Simulation summary

Ga2AlInP3As [Pm] was studied in HSE12, where its direction-averaged hole mass m_h (harmonic mean) equals 0.296 m_e. Within DFT-LDA, LaLuGa2O6 (lanthanum lutetium gallium oxide) [R32] is found to have a direction-averaged hole mass m_h (harmonic mean) of 1.701 m_e. Sb6S4Te5 [Cm] was studied in DFT-LDA (remark: doubtful: the gap is so narrow that the bands may be inverted), where its direction-averaged hole mass m_h (harmonic mean) equals 0.199 m_e. Within TASK, ordered MgAs0.75P1.25 [P1] is found to have a direction-averaged hole mass m_h (harmonic mean) of 1.083 m_e. A sheet of PbGeI4 [C2/m] (1-layer-thick film) was studied in rVV10 (remark: doubtful), where its direction-averaged hole mass m_h (harmonic mean) equals 1.164 m_e. Within r²SCAN, CoSb2O6 [P-31m] (remark: not the ground state; doubtful) is found to have a direction-averaged hole mass m_h (harmonic mean) of 7.770 m_e. MgCu2SiS2TeSe [Cm] was studied in DFT-LDA (remark: doubtful), where its direction-averaged hole mass m_h (harmonic mean) equals 0.857 m_e. Within BEEF-vdW, Ag2Cs3Cl3Br2 [I4/mmm] is found to have a direction-averaged hole mass m_h (harmonic mean) of 1.021 m_e. ZnAg2SiS2Se2 [P1] was studied in r²SCAN, where its direction-averaged hole mass m_h (harmonic mean) equals 1.029 m_e. LiYI4 (lithium yttrium iodide) [P2/m] was studied in r²SCAN+D3(BJ) (remark: doubtful), where its direction-averaged hole mass m_h (harmonic mean) equals 0.927 m_e. Within GGA-PBEsol, Ga2Al3NP4 [Imm2] is found to have a direction-averaged hole mass m_h (harmonic mean) of 0.404 m_e and an energy of mixing ΔE_mix (reference states: Ga5NP4 and Al5NP4, both in space group Imm2) of 22.37 meV/atom. Within SCAN, Cd2SiGeO6 [R3] is found to have a direction-averaged hole mass m_h (harmonic mean) of 2.235 m_e.